{"compound": "EuHgSnS4", "space_group": "Pnn2", "method": "PBE+U", "net magnetic moment μ [μB/atom]": 1.0}
{"compound": "orthorhombic FeS₂", "system": "(001) biaxial strain, ε = +1.5%", "method": "WC", "remark": "doubtful", "mh* (harmonic average over directions) [m0]": 0.878}